Simulation summary

Within PBEsol ΔSCF on r²SCAN+rVV10 geometries, an O atom (in C6H15O3Si; bonded to C and Si; accepting an H bond from O) of the adsorbed product of the step O-H* + Si(OEt)4 → O-Si(OEt)3* + EtOH on amorphous SiO2 with 4.1 OH per nm² (coverage 0.69 per nm²) (remark: its lab check passed, but had no case like this; one small patch, and a learned potential made the glass; the surface is metastable, as it has a lower form; the product may have lower forms) is found to have an O 1s core ionization energy (relative to the vacuum level of the surface with no adsorbate, calibrated using one experimental peak) of 538.23 eV and a ΔE_B(O 1s) relative to the substrate line of 0.07 eV.